S8 V3 W1 (space group No. 44) | DFT-LDA | magnetic moment 0.1 μB/atom
Cr1 K1 O7 P2 (space group No. 5) | PET-OMat-S (machine-learned potential) (remark: without LO-TO splitting) | highest zone-center phonon 1084 cm-1
Ga8Te2Se5S, sheet | GGA-PBEsol | mean distance to the nearest neighbour 2.459 Å | height between the outermost atoms 5.103 Å | lattice constant a 3.817 Å | lattice constant b 13.17 Å | mean distance from the Ga site to its 4 nearest neighbours 2.488 Å
Ca2 Cd1 Cl8 Sn1 (space group No. 99) | PBE0@PBE | calculated smallest direct gap 4.218 eV
ZrTiSi2 (space group Pmn21), at 2.5 GPa | GGA-PBE | longest distance from Si to its first shell of neighbours 2.932 Å | change in volume -1.680 %
AlPS4 (space group P-42c), +3% biaxial strain in the (001) plane | PBE+D3(BJ) | calculated smallest direct gap 2.719 eV
Cu1 Sb1 Se1 Te1 (space group No. 160) | r2SCAN meta-GGA (remark: doubtful: the gap is so narrow that the bands may be inverted) | electron effective mass 0.06 m_e
Ni1 Pd2 Rh1 (space group No. 25), same cell size and shape as CoPd2Ni | GGA-PBEsol | mean distance to the nearest neighbour 2.560 Å | mean distance from the Rh site to its 12 nearest neighbours 2.606 Å
In1 Nb1 O6 Pb2 (space group No. 38) | AM05 | calculated band gap 2.8 eV
F1 H2 La1 (space group No. 191), uniaxial [11-20] strain of -1% | HSE06@PBE | calculated band gap 3.2 eV
ordered NiGe0.5Si0.5 (space group No. 26), biaxially strained by -1.5% in the (001) plane | PBE+rVV10L | volume 13 Å³/atom
Mo4S3Se5 (space group Pm), +1% uniaxial strain along [100], other dimensions held | HSE06@PBE | calculated band gap 1.2 eV